DFT results

the loss of one H atom from adsorbed C2H5 to the Ru(10-11) surface, leaving CH3CH* and H* was studied in optB88-vdW//rev-vdW-DF2 (remark: not checked against measurements), where its energy of reaction with all species adsorbed separately equals -0.43 eV.

The etch step (*O)3Si(OCH3) + HF(g) → (*O)2SiF(OCH3) + *OH (HF breaking the Si-O back bond) on hydroxylated (101) face of α-cristobalite (SiO2) bearing 4.9 Q³ silanols per nm² (1.63 nm² surface cell) was studied in r2SCAN+rVV10, where its Si-F distance at the transition state (a bond that the reaction forms) equals 1.93 Å, its O-H distance at the transition state (a bond that the reaction forms) equals 1.11 Å, its fluorine–hydrogen separation in the transition state for the bond that breaks equals 1.27 Å, its silicon–oxygen separation in the transition state for the bond that breaks equals 1.78 Å and its lower limit on the imaginary-mode frequency ν_i at the saddle point equals 512 cm-1.

the second intermediate in the aqueous cleavage of the Si-O bond of Si(OH)3-OHf(OH)3 (a cluster model of a silicate of Hf) by acid hydrolysis with H3O⁺ (3 further explicit waters, etchant at 1 mol/L, associative path; at this point: adduct) was studied in B3LYP-D4/C-PCM, where its Si(central)–O(leaving) bond length equals 1.852 Å.

the P–Os pair (neutral atoms, isolated) (lowest state identified, atoms colliding head-on, vs. initial relative kinetic energy) was studied in scalar-relativistic LDA (remark: not checked against measurements; lacks spin-orbit coupling, which matters here), where its distance of closest approach r_0 at E = 1 eV equals 1.564 Å, its distance of closest approach r_0 at E = 3 eV equals 1.525 Å, its distance of closest approach r_0 at E = 10 eV equals 1.426 Å, its distance of closest approach r_0 at E = 30 eV equals 1.263 Å, its distance of closest approach r_0 at E = 100 eV equals 1.031 Å and its distance of closest approach r_0 at E = 300 eV equals 0.808 Å.

The reaction Si-N + NH3 → Si-NH2 + H-N of one molecule with one Si-N bond in amorphous SiCN:H with a hydrogen content of 39 at.% (simulation cell Si36N22C28H54) (one scissile bond of 1.79 Å chosen for a low-energy product, 4 N around the attacked Si, 3 Si around the leaving N at 112° and 127° to the scissile bond) was studied in r2SCAN+rVV10 (remark: the glass is a bond-switching model), where its ZPE correction to the energy of the reactant complex (relative to the isolated molecule and pristine glass) equals 0.04 eV, its ΔE_ZPE at the TS (vs. free gas + empty glass) equals 0.02 eV and its ZPE-corrected minus uncorrected reaction energy (both measured from the free gas and the empty glass) equals 0.09 eV.

Within r2SCAN+rVV10, lone nickel atom on a free-standing one-layer 1T-HfS2 membrane with two S vacancies, one in each face and as near each other as possible (TS for passing through the sheet) is found to have a magnitude of z relative to the sheet midplane of 0.46 Å, a Q_B(Ni) of -0.68 e, a r_min(Ni–Hf) of 2.42 Å and a sheet distortion energy (E_dist) of 0.20 eV.

Within r2SCAN with semicore states, a Zn atom (bonded to 4 O at 1.97 to 2.04 Å) in amorphous indium gallium zinc oxide with an atomic ratio of In:Ga:Zn = 1:3:2 (sample 7, generated by quenching, no defect introduced) (remark: such values missed their lab check; a learned potential made the glass) is found to have a ⁶⁷Zn C_Q of 41.4 MHz.

Within r2SCAN with semicore states, an In atom (bonded to 5 O at 2.10 to 2.15 Å) in amorphous indium gallium zinc oxide with an atomic ratio of In:Ga:Zn = 2:2:1 (sample 4, generated by quenching, no defect introduced) (remark: such values missed their lab check, which had only other elements; a learned potential made the glass) is found to have a ¹¹⁵In C_Q of 263 MHz.